According to HISS, N on O's site with added H near the interface of amorphous HfO2 on amorphous In2O3 (2.3 Å into the amorphous In2O3 from interface 1) (remark: one site in one model; a metastable level in HSE06; the glass itself may hold the carrier; the passivant doesn't stay bonded at the defect; includes a wider rearrangement of the stack; the same calculation in HSE06 missed its lab check) has a defect level (+3/+2) above E_V of a-In₂O₃ of 2.50 eV.
At the rev-vdW-DF2 level, the band of the rock of CH3 bonded to Si (the highest in wavenumber of 3 such; 3 modes per cell) at the reacting site after the step S-H* + SiMe3(NMe2) → S-SiMe3* + HNMe2 on sphalerite-type ZnS(110) with a 2:1 mix of molecular and dissociated (SH + H) H₂S, totaling one molecule per surface Zn (1.2 nm² cell) (remark: not checked against measurements; the product may have lower forms) shows a per-cell infrared absorption intensity for light polarized normal to the surface of 76 km/mol.